compound, symmetry, case, theory, remark, result, experiment
Ta2LaKO6, P4/mmm, -, AM05+U, -, density of states within about 0.2 eV of the Fermi level 0.284 states/eV per atom, -
Hf3Si3N8, P-6, -, PBEsol, doubtful: it includes the strain energy of another functional's geometry, formation energy -1.26 eV/atom, -
Bi2O2Te, I4/mmm, -, PBE, -, formation energy -0.87 eV/atom, -
Hf4CN2, I4/mmm, on the lattice of Nb4CN2, r2SCAN, -, density of states within about 0.2 eV of the Fermi level 0.443 states/eV per atom, -
Ge6SSe5, P2/m, -, SevenNet-l3i5 (machine-learned potential), -, bulk modulus 56 GPa, -
Sn4Ag3Au, P2/m, -, PET-OMAD-S (machine-learned potential), without LO-TO splitting, highest zone-center phonon frequency 190 cm-1, -
HfC (hafnium carbide), P6_3mc, -, PBEsol, -, density 11.11 g/cm³; mean distance to the nearest neighbour 2.177 Å; lattice constant a 3.773 Å; lattice constant c 9.243 Å; mean distance from the Hf site to its 4 nearest neighbours 2.201 Å, "HfC (face-centred cubic, Fm-3m): density = 12.7 g/cm³ (theoretical density)"
MoTaS3Se, P3m1, "+2% uniaxial strain along [1-100], other dimensions held", LDA, -, "density of states within about 0.2 eV of the Fermi level 0.434 states/eV per atom; energy relative to the unstrained cell 4.594 meV/atom; uniaxial stress, positive in tension 4.010 GPa", -